PBEsol gives intermetallic TiNb4AlSn2 [I4/mcm] a total magnetic moment per atom of 0.0 Bohr magnetons per atom.
r2SCAN gives KSmMo2O8 (potassium samarium molybdenum oxide) [I-4] a mass density of 5.01 g/cc and an energy above the convex hull of competing phases of 15 meV atom⁻¹.
r2SCAN with spin-orbit coupling predicts that Pb2OS [P4/nmm] has a r2SCAN spin splitting at the valence band maximum of 0.000 meV, a Rashba spin-orbit coupling strength at the top of the valence band in r2SCAN of 0.00 eV Å, a CB-edge spin splitting Δ_c from r2SCAN of 0.000 meV, a r2SCAN Rashba coefficient α_R at the CBM of 0.00 eV Å and a ΔE_valley (VBM, r2SCAN) of 0.000 meV.
r2SCAN gives SrIF [P4/nmm] a ΔE_f of -3.1 eV atom⁻¹.